hydrogen-terminated silicon (100)-(2×1) with one hydrogen atom at each end of every dimer, band of the rock of CH3 bonded to C (mixed with the rock of CH2 bonded to two C; rock of CH2 bonded to C and Si; the lower in wavenumber of 2 such; one mode per cell) at the reacting site after the step Si-H* + Si(nPr)(OMe)3 → Si-Si(nPr)(OMe)2* + MeOH, cell area 1.2 nm² | DFT-PBEsol (remark: the product may have lower forms) | harmonic vibrational frequency: 762 1/cm